First-principles data

## Sn5Pd4Fe2Ti2Zr3 (P4_2/nmc), double counting: fixed, bands: r2scan, kelvin: 600
r2SCAN+DMFT at 600 K with a fixed double counting results
magnetic-ion share of the DMFT DOS at the gap edge where that share is smaller (0 if gapless or if a wide band sets the gap): 0.00 %